Simulation summary

Q: What does PET-OMAD-S (machine-learned potential) give for Si2GeC (P-4m2, no. 115) (remark: doubtful: the cell and its end members may not have kept one structure)?
A: The energy relative to the composition-weighted average of SiC and SiGe in their F-43m forms is 369.3 meV per atom.